r2SCAN meta-GGA run on orthorhombic Ta4Au intermetallic (Fmmm), +0.8% (001) biaxial strain finished: density of states within about 0.2 eV of the Fermi level = 0.884 states/eV per atom, energy relative to the unstrained cell = 1.463 meV/atom, mean in-plane stress, positive in tension = 2.042 GPa
DFT (PBEsol) run on MnFe3Co3Ni (Pmm2), on the lattice of MnFe3Pt3Ni finished: density of states within about 0.2 eV of the Fermi level = 1.197 states/eV per atom, spin polarisation near the Fermi level = -70.78 %, largest spin moment on one atom = 3.450 μB
r2SCAN meta-GGA run on TaAu3 (Pmmn) finished: density of states within about 0.2 eV of the Fermi level = 0.317 states/eV per atom, shear modulus (Hill average) = 62.57 GPa, Young's modulus (Hill average) = 169.5 GPa, Poisson's ratio (Hill average) = 0.354, longitudinal speed of sound in a polycrystal = 3.862 km/s, transverse speed of sound in a polycrystal = 1.835 km/s
DFT (PBEsol) run on cubic cesium ruthenium iodide Cs2RuI6 (Fm-3m) finished: density of states within about 0.2 eV of the Fermi level = 0.792 states/eV per atom, spin polarisation near the Fermi level = -82.12 %, largest spin moment on one atom = 1.246 μB
DFT (PBEsol) run on RuNi3Ag3Al (R3m) finished: density of states within about 0.2 eV of the Fermi level = 0.839 states/eV per atom, spin polarisation near the Fermi level = -18.10 %, largest spin moment on one atom = 1.002 μB
DFT-LDA run on monoclinic Pd2Cu3Au3 intermetallic (P2/m) finished: density of states within about 0.2 eV of the Fermi level = 0.435 states/eV per atom
DFT (PBEsol) run on Sc2IrAgAl4 (Amm2), -1.5% biaxial strain in the (010) plane finished: density of states within about 0.2 eV of the Fermi level = 0.469 states/eV per atom, energy relative to the unstrained cell = 4.723 meV/atom, mean in-plane stress, positive in tension = -2.864 GPa
HSE06 hybrid DFT run on rhombohedral vanadium titanium carbide V4TiC5 (R-3m), under an applied pressure of 1.5 GPa finished: density of states within about 0.2 eV of the Fermi level = 0.225 states/eV per atom
LDA+SOC run on orthorhombic PtCu3 intermetallic (Pmm2), -3% [010] uniaxial strain finished: density of states within about 0.2 eV of the Fermi level = 0.344 states/eV per atom, mean Fermi velocity = 5.679 10⁵ m/s
DFT-LDA run on rhombohedral PtCo2Ni2Al5 intermetallic (R3m) finished: density of states within about 0.2 eV of the Fermi level = 0.672 states/eV per atom
DFT-LDA run on hexagonal hafnium iron antimonide HfFeSb (P6_3mc) finished: density of states within about 0.2 eV of the Fermi level = 0.809 states/eV per atom, spin polarisation near the Fermi level = -55.85 %, largest spin moment on one atom = 0.843 μB, magnetocrystalline anisotropy (positive for an easy axis) = -0.022 meV/atom, magnetocrystalline anisotropy per volume (positive for an easy axis) = -0.203 MJ/m³, orbital moment of the most magnetic element = 0.059 μB
r2SCAN meta-GGA run on hexagonal gold germanide Au2Ge3 (P6_3/mmc) finished: density of states within about 0.2 eV of the Fermi level = 0.406 states/eV per atom
DFT (PBEsol) run on hexagonal zirconium gallium phosphide Zr6GaP2 (P-62m), -1.5% (0001) biaxial strain finished: density of states within about 0.2 eV of the Fermi level = 0.457 states/eV per atom, energy relative to the unstrained cell = 6.986 meV/atom, mean in-plane stress, positive in tension = -3.928 GPa
TM run on monoclinic vanadium tetraphosphide (C2/c), +1% (100) biaxial strain finished: density of states within about 0.2 eV of the Fermi level = 0.487 states/eV per atom
v2-sregTM run on orthorhombic VMnIrRh intermetallic (Pmmm), +3% (001) biaxial strain (remark: doubtful) finished: density of states within about 0.2 eV of the Fermi level = 0.867 states/eV per atom, mean Fermi velocity = 3.908 10⁵ m/s, spin polarisation near the Fermi level = -33.48 %, largest spin moment on one atom = 2.520 μB
r2SCAN meta-GGA run on CuAuSn8 (C222), +1.6% biaxial strain in the (010) plane finished: density of states within about 0.2 eV of the Fermi level = 0.440 states/eV per atom, energy relative to the unstrained cell = 2.098 meV/atom, mean in-plane stress, positive in tension = 0.607 GPa